Calculated properties

## ScAu2Ga4 in R-3m
GGA-PBEsol results
volume: 17.6 Å³ per atom

## Ni₃Ga₂Al in P4/mmm
HSE results
volume: 11.9 Å³ per atom